Computed values

BaCa7Zn4S12 [Pm]; PET-OMat-S (machine-learned potential) (remark: without LO-TO splitting); highest-frequency Γ mode without LO–TO splitting 339 cm⁻¹
cubic cesium calcium bromide, at 3 GPa; HSE06; calculated band gap 5.79 eV